Computed values

We ran ωB97M-V//ωB97X-D3(BJ) on gaseous B(NHMe)3 (name: tris(methylamino)borane) (remark: not checked against measurements) and found that its adiabatic IE is 8.04 eV.